When the pre-reaction complex of the gas-phase ligand exchange Ta(CH3)3Cl2 + Zn(C2H5)2 → Ta(C2H5)(CH3)2Cl2 + Zn(C2H5)(CH3) (2S+1 = 1) is calculated with ωB97X-D3(BJ), the Zn-C distance (bond that the reaction forms) is 3.26 Å and the Zn-C Mayer bond order (bond that the reaction forms) is 0.04.